Sr$_2$HfSnO$_6$ (P4/mbm, no. 127)
functional: PBEsol
calculated minimum direct band gap: 2.648 eV

HfPtS$_4$ (C2/m, no. 12)
functional: r²SCAN+rVV10
calculated minimum direct band gap: 1.065 eV

PbSiN$_2$ (P3m1, no. 156)
functional: PBE0@PBE
calculated minimum direct band gap: 2.507 eV

4H-zinc sulphide (P6$_3$mc, no. 186), input structure: variant 2 in space group P63mc
functional: HSE06@PBE
calculated minimum direct band gap: 3.465 eV
observed: band gap 3.85 eV (4H)

B$_2$NP (P3m1, no. 156)
functional: WC
calculated minimum direct band gap: 0.902 eV

MgSn$_3$Zn$_2$O$_6$ (P3m1, no. 156)
functional: HSE06@PBE
calculated minimum direct band gap: 2.366 eV

pyrochlore Lu$_2$Zr$_2$O$_7$ (Fd$\bar{3}$m, no. 227)
functional: PBEsol
calculated minimum direct band gap: 2.260 eV

ilmenite NaSbO3 (R-3)
functional: vdW-DF-cx
calculated minimum direct band gap: 2.931 eV
observed: band gap 3.6 eV (ilmenite)